Computed values

V$_{3}$B$_{4}$ [Immm]; r²SCAN+rVV10//rev-vdW-DF2 (remark: not checked against measurements); harmonic-level free energy change on formation from the elements at 200 °C -0.865 eV atom⁻¹; harmonic-level free energy change on formation from the elements at 300 °C -0.859 eV atom⁻¹; harmonic-level free energy change on formation from the elements at 400 °C -0.853 eV atom⁻¹
CoN [F-43m]; rev-vdW-DF2 (remark: not checked against measurements; has imaginary modes); ΔG$_{f}$(200 °C) from Co(s) and N$_{2}$(g, 1 bar), harmonic approximation 0.190 eV atom⁻¹; ΔG$_{f}$(300 °C) from Co(s) and N$_{2}$(g, 1 bar), harmonic approximation 0.231 eV atom⁻¹; ΔG$_{f}$(400 °C) from Co(s) and N$_{2}$(g, 1 bar), harmonic approximation 0.270 eV atom⁻¹
TaI5 [Pnma]; rev-vdW-DF2 (remark: not checked against measurements); ΔG$_{f}$(200 °C) from Ta(s) and I2(g, 1 bar), harmonic approximation -0.451 eV atom⁻¹; ΔG$_{f}$(300 °C) from Ta(s) and I2(g, 1 bar), harmonic approximation -0.388 eV atom⁻¹; ΔG$_{f}$(400 °C) from Ta(s) and I2(g, 1 bar), harmonic approximation -0.326 eV atom⁻¹
C49 HfSi2 [Cmcm]; rev-vdW-DF2 (remark: not checked against measurements); harmonic-level free energy change on formation from the elements at 200 °C -0.546 eV atom⁻¹; harmonic-level free energy change on formation from the elements at 300 °C -0.544 eV atom⁻¹; harmonic-level free energy change on formation from the elements at 400 °C -0.542 eV atom⁻¹